First-principles data

Q: What does DFT-r2SCAN give for a Be substitutional on Ga in zinc-blende GaAs (space group #216) (in the q = -1 charge state) (remark: such values missed their lab check; one k-point can split like atoms by about 0.3 eV)?
A: The initial-state As 3d core-level binding-energy shift relative to the perfect crystal, averaged over 4 atoms 2.3 Å from the defect center is -0.49 eV.